DFT results

* LaMg3Bi3 in P63/m: r2SCAN+rVV10 shifted to the HSE06 gap theoretical energy difference ΔE (absorption onset minus band gap) 0.36 eV, absorption threshold for vertical transitions at α = 10 μm⁻¹ 1.23 eV, direct-transition absorption coefficient α(589 nm) 49 per μm, ideal solar cell efficiency for a 0.5 μm thick absorber with direct absorption only 19.4 %
* K6Fe3Br14 in P1: r2SCAN+U+rVV10 per-atom electron population of the occupied K(3p) states 6.0, DOS-weighted average of E − E_VBM over occupied K 3p states -12.67 eV, per-atom electron population of the occupied Fe(3d) states 6.0, DOS-weighted average of E − E_VBM over occupied Fe 3d states -5.57 eV, per-atom electron population of the occupied Br(4p) states 5.6, DOS-weighted average of E − E_VBM over occupied Br 4p states -2.13 eV